{"compound": "ZrSSe", "space_group": "R3m", "system": "sheet, 1 layer", "method": "PBE+D3(BJ)", "mean distance to the nearest neighbour [Å]": 2.617, "height between the outermost atoms [Å]": 3.262, "lattice constant a [Å]": 3.597}
{"compound": "Sc3InAlN5", "space_group": "Cm", "system": "(010) surface, 4.5 Å film", "method": "PBEsol", "surface energy [J/m2]": 1.1}
{"compound": "hexagonal Zn3SSe2", "space_group": "#186", "system": "I_Se defect (site 1 of 2), x_I = 25%", "method": "HSEsol", "remark": "doubtful", "net spin moment of the cell [μB]": 0.250, "largest spin moment on one atom [μB]": 0.056}
{"compound": "triclinic TiGeSi2N4O2", "space_group": "#1", "method": "HSE06", "remark": "doubtful: it includes the strain energy of another functional's geometry", "energy of mixing from GeSiN2O and TiSiN2O in the P21 structure [meV/atom]": 13.67}
{"compound": "monoclinic Hf3ZrTeS4Se3", "space_group": "#8", "method": "PBE+D3(BJ)", "energy of mixing from Hf3ZrS5Se3 and Hf3ZrTe5Se3 in the Cm structure [meV/atom]": 2.071}
{"compound": "Y2In2AlN5", "space_group": "Imm2", "method": "PBE", "volume [Å³/atom]": 13}
{"compound": "tetragonal IrV", "method": "r²SCAN", "calculated band gap [eV]": 0.0}
{"compound": "YbSi", "space_group": "Cmcm", "system": "(001) surface, 5.8 Å film", "method": "PBEsol", "work function [eV]": 3.5}